{"compound": "Sr8Ca2La", "space_group": "C2/m, no. 12", "method": "r2SCAN meta-GGA", "electric field gradient (EFG) Vzz at calcium nuclei [×10²¹ V/m²]": 0.26, "EFG asymmetry (Ca)": 0.69, "unsigned quadrupole coupling constant (QCC) of Ca [MHz]": 0.261, "highest-frequency Ca NQR line [MHz]": 0.053, "electric field gradient (EFG) Vzz at lanthanum nuclei [×10²¹ V/m²]": -1.74, "EFG asymmetry (La)": 0.59}